Calculated properties

We ran r²SCAN on Ni at the Σ13 (431)[-111] symmetric tilt grain boundary in fcc Cu (solute at the Cu site with the most free volume, 1 atom per 0.98 nm²) (remark: this method missed its lab check) and found that its impurity segregation energy with respect to the substitutional position in bulk Cu (negative = attractive) is 0.20 eV.